Q: What does r2SCAN give for In4Ti2Sc in I4/mmm, No. 139?
A: The product of resistivity and electron mean free path along the least favourable axis is 24.8 ×10⁻¹⁶ Ω m².

Q: What does r2SCAN give for Mn5CrW2B2 in P4/mbm, No. 127?
A: The product of resistivity and electron mean free path along the least favourable axis is 33.0 ×10⁻¹⁶ Ω m².

Task: estimate the r2SCAN result for Ag2Au6In in C2/m.
Answer: product of resistivity and electron mean free path along the least favourable axis 13.5 ×10⁻¹⁶ Ω m²

Q: What does r2SCAN give for In2Pt4ScY in P-6m2, No. 187?
A: The product of resistivity and electron mean free path along the least favourable axis is 18.7 ×10⁻¹⁶ Ω m².

Task: estimate the r2SCAN result for SrIrAs in I41md.
Answer: product of resistivity and electron mean free path along the least favourable axis 50.4 ×10⁻¹⁶ Ω m²

Task: estimate the r2SCAN result for BiTaHf2 in P4/mmm, No. 123.
Answer: product of resistivity and electron mean free path along the least favourable axis 16.7 ×10⁻¹⁶ Ω m²

Task: estimate the r2SCAN result for Ga5Ir3La2 in Ibam, No. 72.
Answer: product of resistivity and electron mean free path along the least favourable axis 40.0 ×10⁻¹⁶ Ω m²

Q: What does r2SCAN give for PdRu in P4/nmm, No. 129?
A: The product of resistivity and electron mean free path along the least favourable axis is 11.2 ×10⁻¹⁶ Ω m².